r2SCAN meta-GGA predicts that interstitial Au (Au_i) diffusion in YOF in No. 166 (rhombohedral, q = -1) (remark: In r2SCAN a form with the displaced host atom further from the guest, or the host further rearranged, lies up to 0.4 eV below the lowest compact form) has an energy barrier for migration within the (0 0 1) plane of 0.59 eV and an upper bound on the 3D migration barrier of 2.14 eV. HSE06 hybrid DFT predicts that interstitial Pd (Pd_i) diffusion in Y2O3 in No. 206 (bixbyite, q = 0) has an energy barrier for three-dimensional migration of 0.43 eV. HSE06 hybrid DFT predicts that interstitial Ge (Ge_i) diffusion in ZrO2 (monoclinic, q = 0) (remark: this method missed its lab check) has a (1 0 0) in-plane migration barrier of 2.57 eV. HSE06 hybrid DFT predicts that interstitial vanadium diffusion in TiO2 in No. 136 (rutile, q = +5) (remark: In r2SCAN a form with the displaced host atom further from the guest, or the host further rearranged, lies up to 0.3 eV below the lowest compact form) has a migration barrier height along [0 0 1] of 0.32 eV. r2SCAN meta-GGA gives interstitial Sb (Sb_i) diffusion in BeO in No. 186 (wurtzite, q = +3) (remark: In r2SCAN a form with the displaced host atom further from the guest, or the host further rearranged, lies up to 0.1 eV below the lowest compact form) an energy barrier for three-dimensional migration of 2.21 eV. CCSD(T) embedded in RPA+ predicts that diffusion of the O_N-V_N complex in AlN (wurtzite, q = +2) (remark: The guest and the vacancy have formal charges of one sign, so they may repel, and be kept together only by the definition; this method missed its lab check) has a (0 0 1) in-plane migration barrier of 4.62 eV. RPA+ on HSE06's orbitals gives interstitial Al (Al_i) diffusion in C (diamond-cubic, q = +3) a migration barrier in all three dimensions of 1.96 eV. r2SCAN meta-GGA predicts that interstitial Ge (Ge_i) diffusion in Al2O3 in No. 167 (corundum, q = 0) has an energy barrier for migration within the (0 0 1) plane of 1.99 eV and an upper bound on the 3D migration barrier of 2.23 eV. r2SCAN meta-GGA gives interstitial Na (Na_i) diffusion in HfO2 in No. 29 (polar orthorhombic, q = +1) (remark: 2 of the search's elastic bands or relaxations gave no result, which could hide a lower path) a migration barrier height along [0 0 1] of 2.10 eV and an upper-bound estimate of the (0 1 0) in-plane migration energy barrier of 2.45 eV. r2SCAN on a learned potential's paths predicts that vacancy-mediated Mg self-diffusion in ilmenite-type MgGeO3 (ion charge: 2, path: the easiest) has a migration barrier of 1.24 eV. HSE06 hybrid DFT predicts that Zr migration by the interstitial mechanism in GaP (zinc-blende, charge 0, unpaired electrons: 2) has a migration barrier in all three dimensions of 1.53 eV. r2SCAN meta-GGA gives interstitial Mo (Mo_i) diffusion in In2O3 in No. 206 (bixbyite, q = +6) (remark: r2SCAN's barrier changed by -0.56 eV from the smaller supercell to the larger, so it may not be converged in the cell's size; In r2SCAN another form that isn't compact lies up to 0.7 eV below the one that the barrier counts from; The lowest form's or the saddle's largest moves, in the smaller cell and then in HSE06, add up to over 0.8 Å, so HSE06's value is less sure) an energy barrier for three-dimensional migration of 2.40 eV. HSE06 hybrid DFT predicts that interstitial Ar (Ar_i) diffusion in Si2N2O (orthorhombic, q = 0) (remark: this method missed its lab check) has an E_mig for diffusion along [0 0 1] of 0.78 eV. CCSD(T) embedded in RPA+ predicts that Sb migration by the interstitial mechanism in BN (zinc-blende, charge -1) (remark: In earlier runs, with structures that HSE06 relaxed itself, its barrier was 5.65 eV, so r2SCAN's may not suit this or the later methods; The region's orbitals weren't clearly set apart from the rest in both structures, so the two regions may not be alike; this method missed its lab check) has a migration barrier in all three dimensions of 5.59 eV. CCSD(T) embedded in RPA+ predicts that interstitial C (C_i) diffusion in MgO (rock-salt, q = 0, unpaired electrons: 2) (remark: this method missed its lab check) has a migration barrier in all three dimensions of 3.04 eV. r2SCAN meta-GGA gives B migration by the interstitial mechanism in ZnO in P63mc (wurtzite, charge +3) an energy barrier for migration within the (0 0 1) plane of 1.18 eV and an upper bound on the 3D migration barrier of 1.37 eV. CCSD(T) embedded in RPA+ gives Sb migration by the interstitial mechanism in AlAs (zinc-blende, charge +1) a migration barrier in all three dimensions of 1.02 eV. r2SCAN on a learned potential's paths predicts that vacancy-mediated Zr self-diffusion in Zr5Al3 in No. 140 (path: the easiest) has a migration barrier of 0.12 eV. r2SCAN on a learned potential's paths predicts that interstitial O (O_i) diffusion in tetragonal zircon BiVO4 in No. 141 (path: the easiest) has a migration barrier of 1.17 eV. r2SCAN meta-GGA predicts that interstitial Mg (Mg_i) diffusion in HfSiO4 in No. 141 (zircon-type, q = +2) has a migration barrier height along [0 0 1] of 0.35 eV and an upper bound on the 3D migration barrier of 2.18 eV. RPA+ on r2SCAN's orbitals gives interstitial P (P_i) diffusion in ZnS (zinc-blende, q = -1) (remark: this method missed its lab check) a migration barrier in all three dimensions of 0.81 eV. CCSD(T) embedded in RPA+ predicts that Ar migration by the interstitial mechanism in SiC (4H, charge 0) (remark: At the highest saddle the closed shell isn't the lowest electronic state; r2SCAN's value in the smaller cell, where this and the later corrections are taken, differs from the larger cell's by 0.28 eV; The region's orbitals weren't clearly set apart from the rest in both structures, so the two regions may not be alike; this method missed its lab check) has a (0 0 1) in-plane migration barrier of 1.99 eV. r2SCAN meta-GGA gives As migration by the interstitial mechanism in CdTe (zinc-blende, charge +1) (remark: this method missed its lab check) a migration barrier in all three dimensions of 0.59 eV. HSE06 hybrid DFT gives interstitial Ta (Ta_i) diffusion in La2O3 in No. 164 (hexagonal, q = +5) an energy barrier for migration within the (0 0 1) plane of 1.81 eV. HSE06 hybrid DFT gives diffusion of the Ga_Ca-V_Ca complex in CaF2 in No. 225 (fluorite-type, q = -1) an energy barrier for three-dimensional migration of 1.63 eV. RPA+ on HSE06's orbitals gives vacancy-mediated S self-diffusion in MgS (rock-salt, q = +2) (remark: not checked against measurements) an E_m (shortest jump, 3.68 Å) of 1.85 eV. r2SCAN meta-GGA gives interstitial B (B_i) diffusion in HfZrO4 in No. 7 (ordered ferroelectric, q = +3) a migration barrier height along [1 0 0] of 0.84 eV, an upper-bound estimate of the (0 1 0) in-plane migration energy barrier of 1.36 eV and an upper bound on the 3D migration barrier of 2.67 eV. RPA+ on HSE06's orbitals predicts that interstitial Al (Al_i) diffusion in GaN (wurtzite, q = +3) (remark: this method missed its lab check) has a (0 0 1) in-plane migration barrier of 1.32 eV. CCSD(T) embedded in RPA+ gives Fe migration by the interstitial mechanism in WS2 (bulk 2H, charge 0, unpaired electrons: 2) (remark: HSE06's gap at that k-point is only 0.33 eV in one structure, and the RPA is unsure at small gaps; The program warned of gap_may_close; The region's orbitals weren't clearly set apart from the rest in both structures, so the two regions may not be alike; It changes RPA+ by unusually much, and no larger region or basis confirmed that; The program warned of embedding_open_shell_cut, embedding_orbital_count_uncertain and gap_may_close; this method missed its lab check) a (0 0 1) in-plane migration barrier of 1.08 eV. r2SCAN meta-GGA gives diffusion of the F_O-V_O complex in ZrSiO4 in No. 141 (zircon-type, q = +3) (remark: The r2SCAN search in 324 sites also met a path whose top is at only about 2.3 eV) an energy barrier for three-dimensional migration of 3.08 eV and a highest saddle-point energy for solute jumps of 3.06 eV. r2SCAN on a learned potential's paths predicts that interstitial Al (Al_i) diffusion in chalcopyrite GaAlP2 (ion charge: 3, path: the easiest) has a migration barrier of 1.29 eV. HSE06 hybrid DFT predicts that Li migration by the interstitial mechanism in LaAlO3 in R-3c (rhombohedral, charge +1) has an energy barrier for three-dimensional migration of 0.56 eV.